We ran WC on the PdIrGe(100) surface (P4/nmm) (5.8 Å film) (remark: doubtful: it includes the strain energy of another functional's geometry) and found that its surface energy is 1.68 J/m2.
We ran SCAN+rVV10 on the ScS(10-10) surface (P63/mmc) (6.1 Å film) (remark: doubtful: it includes the strain energy of another functional's geometry) and found that its surface energy is 1.07 J/m2.
We ran TM on Al4Cu5Ni (Cm) and found that its density of states within about 0.4 eV of the Fermi level is 0.323 states/eV per atom.
When the IrRaNaH6(110) surface (F-43m) (11.2 Å film) is calculated with HISS+SOC, the calculated smallest direct gap is 4.310 eV.
We ran vdW-DF-C09 on a neutral Ir antisite on the Cu site (IrCu) in AlCuIrMg (F-43m) (32-atom cell) and found that its density of states within about 0.4 eV of the Fermi level is 0.371 states/eV per atom.
When the ZnNiY2(110) surface (P4/mmm) (4.8 Å film) is calculated with r2SCAN, the mean distance to the nearest neighbour is 2.690 Å, the distance between the film's outermost nuclei is 2.569 Å and the shortest distance between two atoms is 2.603 Å.
When the ZnSnGe2O6(001) surface (C2/c) (10.6 Å film) is calculated with HSE06, the electron affinity is 3.00 eV.
When the AuMg2Sr(110) surface (Cmcm) (12.3 Å film) is calculated with PBEsol, the density of states within about 0.2 eV of the Fermi level is 0.714 states/eV per atom.